Formula, System, Theory, Remark, "E_B(O 1s) (adsorbate-free surface E_vac = 0, calibrated to one experimental line) [eV]", O 1s relative binding energy (substrate line set to zero) [eV]
α-cristobalite SiO2(101) with 4.9 single silanols per nm², "O atom (in Cl3H2Hf2O3; bonded to H and Hf; accepting an H bond from O) of the adsorbed product of the step Hf-O-H* + HfCl4 → Hf-O-HfCl3* + HCl (earlier: HfCl4 binds at O-H and loses Cl as HCl, then H2O replaces the grafted group's Cl with OH, releasing HCl (three times)), coverage 0.61 per nm²", HSE06 ΔSCF on r2SCAN+rVV10 geometries, "its lab check passed, but had no case like this; the product may have lower forms", 538.16, 0.21